DFT results

bare Ru(0001), reaction [C6H17N2Si]* + Ru(dmpd)2 → dmpd* + [C6H17N2Si]Ru(dmpd)* (Ru(dmpd)2 = bis(2,4-dimethylpentadienyl)ruthenium) at a full inhibitor layer of bis(dimethylamino)dimethylsilane (bound by SiMe2(NMe2)2 → SiC6H17N2* + ½ H2; 1.9 per nm²), 1.57 nm² cell
functional: r2SCAN+rVV10
remark: not checked against measurements; from a constrained structure, not a true saddle
apparent barrier (transition state vs. separated reactants): 2.96 eV
ETS − EIS, with the adsorbed state as initial state (IS): 3.76 eV

methylated amorphous SiO2 (a model of SiOCH), with 2.8 Si-CH3 and 1.4 OH per nm², reaction Ru(tmm)(CO)3 → Ru(tmm)(CO)2* + CO (Ru(tmm)(CO)3 = tricarbonyl(trimethylenemethane)ruthenium) at a full inhibitor layer of methanesulfonic acid (bound by MeSO3H + OH* → CH3SO3* + H2O; 0.7 per nm²), 1.45 nm² cell
functional: optB88-vdW//r2SCAN+rVV10
remark: not checked against measurements; one patch of a glass that a learned potential made; the slab may have a lower form
apparent barrier (transition state vs. separated reactants): 1.09 eV
ETS − EIS, with the adsorbed state as initial state (IS): 1.73 eV
ΔETS, inhibited minus uninhibited surface, each at its best site: 0.14 eV
ΔE_rxn (separated reactants → adsorbed products): 0.87 eV
overall energy change of reaction from isolated reactants to isolated products: 1.18 eV

amorphous SiO2 with one OH group to six Si (modelled as Si36O75H6), reaction Si-O + H2O → Si-OH + H-O of one molecule with one Si-O bond, at one 1.64 Å bond picked for a low transition state, with the attacked Si bonded to 4 O, and the leaving O to 2 Si at an angle of 120° to the bond
functional: r2SCAN+rVV10
remark: barely checked against measurements; the glass is a bond-switching model; probably about 0.2 eV too low, to judge by coupled cluster on molecules
energy of the transition state with respect to the separated reactants (free molecule and glass): 0.32 eV
activation energy relative to the molecule's lowest-energy state next to the bond: 0.89 eV

amorphous TiO2 with 4.1 OH per nm², reaction [C5H7O2]* + MoO2Cl2 → Cl* + [C5H7O2]MoO2Cl* at a full inhibitor layer of acetylacetone (enol) (bound by Hacac + OH* → C5H7O2* + H2O; 2.0 per nm²), less one molecule per cell,, 1.46 nm² cell
functional: ωB97M-V//r2SCAN+rVV10
remark: not checked against measurements; one patch of a glass that a learned potential made
apparent barrier (transition state vs. separated reactants): 0.10 eV
ETS − EIS, with the adsorbed state as initial state (IS): 1.18 eV
ΔE_rxn (separated reactants → adsorbed products): -0.89 eV

pristine Cu(111), reaction Hf(OiPr)4 → Hf(OiPr)3* + OiPr* (Hf(OiPr)4 = tetraisopropoxohafnium) at a full inhibitor layer of aniline (bound by aniline → C6H6N* + ½ H2; 5.4 per nm²), less one molecule per cell,, 1.48 nm² of surface per supercell
functional: r2SCAN+rVV10
remark: not checked against measurements; from a constrained structure, not a true saddle
apparent barrier (transition state vs. separated reactants): 2.69 eV
ETS − EIS, with the adsorbed state as initial state (IS): 3.56 eV
ΔETS, inhibited minus uninhibited surface, each at its best site: 4.13 eV

amorphous HfO2 with 6.7×10¹⁴ OH/cm², reaction Ru(tmm)(CO)3 → Ru(tmm)(CO)2* + CO (Ru(tmm)(CO)3 = tricarbonyl(trimethylenemethane)ruthenium) at a full inhibitor layer of acetic acid (bound by AcOH + OH* → C2H3O2* + H2O; 6.7 per nm²), 1.19 nm² of surface per supercell
functional: r2SCAN+rVV10
remark: not checked against measurements; a structure isn't fully relaxed; a surface atom is drawn up, over an unknown barrier; from a constrained structure, not a true saddle; one patch of a glass that a learned potential made; other bonds change too
apparent barrier (transition state vs. separated reactants): 3.99 eV
ETS − EIS, with the adsorbed state as initial state (IS): 4.63 eV
ΔETS, inhibited minus uninhibited surface, each at its best site: 3.28 eV

amorphous Si3N4, surface groups: 4.3 NH2/nm² + 4.3 NH/nm², reaction [C11H19O2]* + Ru(EtCp)2 → EtCp* + [C11H19O2]Ru(EtCp) (Ru(EtCp)2 = bis(ethylcyclopentadienyl)ruthenium) at a full inhibitor layer of 2,2,6,6-tetramethyl-3,5-heptanedione (enol) (bound by Hthd + NH2* → C11H19O2* + NH3; 1.7 per nm²), less one molecule per cell,, 1.16 nm² of surface per supercell
functional: HSE06-D3(BJ)//r2SCAN+rVV10
remark: not checked against measurements; from a constrained structure, not a true saddle; its edge-sharing tetrahedra may be unusually reactive; one patch of a glass that a learned potential made; the reference layer relaxed to a lower form; the slab has a lower form
apparent barrier (transition state vs. separated reactants): 6.70 eV

pristine Mo(110), reaction [C5H4N]* + HfCl4 → Cl* + [C5H4N]HfCl3* at a full inhibitor layer of pyridine (bound by pyridine → C5H4N* + ½ H2; 4.6 per nm²), 1.54 nm² of surface per supercell
functional: optB88-vdW//r2SCAN+rVV10
remark: not checked against measurements
apparent barrier (transition state vs. separated reactants): 0.61 eV
ETS − EIS, with the adsorbed state as initial state (IS): 1.09 eV
ΔE_rxn (separated reactants → adsorbed products): -0.13 eV

amorphous hydrogenated silicon carbide (a-SiC:H) containing 42 at.% hydrogen (Si40C44H60 model), reaction Si-C + NH3 → Si-NH2 + H-C of one molecule with one Si-C bond, attack at Si in 4-fold C coordination, breaking a typical 1.9 Å bond to C, which has 2 H and 2 Si nearest neighbors and bond angles of 106°, 108° and 109° with that bond
functional: PBE0-D3(BJ) on r2SCAN+rVV10 geometries
remark: barely checked against measurements; the glass is a bond-switching model; probably about 0.2 eV too low, to judge by coupled cluster on molecules
energy of the transition state with respect to the separated reactants (free molecule and glass): 3.61 eV
activation energy relative to the molecule's lowest-energy state next to the bond: 3.64 eV

pristine W(110), reaction MoOF4 → MoOF3* + F*, 1.13 nm² of surface per supercell
functional: optB88-vdW//r2SCAN+rVV10
remark: r2SCAN+rVV10 missed its lab check on barriers; a lower path may exist; other bonds change too
apparent barrier (transition state vs. separated reactants): -3.55 eV

amorphous Al2O3 with 7.2×10¹⁴ OH/cm², reaction [C11H19O2]* + Mo(CO)6 → [C11H19O2]Mo(CO)5* + CO at a full inhibitor layer of 2,2,6,6-tetramethyl-3,5-heptanedione (enol) (bound by Hthd + OH* → C11H19O2* + H2O; 1.8 per nm²), less one molecule per cell,, 1.11 nm² of surface per supercell
functional: rev-vdW-DF2//r2SCAN+rVV10
remark: not checked against measurements; one patch of a glass that a learned potential made; the slab has a lower form
apparent barrier (transition state vs. separated reactants): 1.25 eV
ETS − EIS, with the adsorbed state as initial state (IS): 1.81 eV
ΔE_rxn (separated reactants → adsorbed products): 0.71 eV
overall energy change of reaction from isolated reactants to isolated products: 0.90 eV

bare TiN(100), reaction MoOF4 → MoOF3* + F* at a full inhibitor layer of acetic acid (bound by AcOH → C2H3O2* + ½ H2; 5.6 per nm²), less one molecule per cell,, 1.78 nm² cell
functional: optB88-vdW//r2SCAN+rVV10
remark: not checked against measurements
apparent barrier (transition state vs. separated reactants): -2.50 eV
ETS − EIS, with the adsorbed state as initial state (IS): 0.63 eV
ΔETS, inhibited minus uninhibited surface, each at its best site: 1.05 eV
ΔE_rxn (separated reactants → adsorbed products): -2.57 eV